Calculated properties

crystal, case, theory, minimum internuclear distance r_min(Mo–S) [Å]
gaseous MoS3⁺, "doublet, rearranged, cation of: molybdenum trisulfide", ωB97X-D3(BJ), 2.042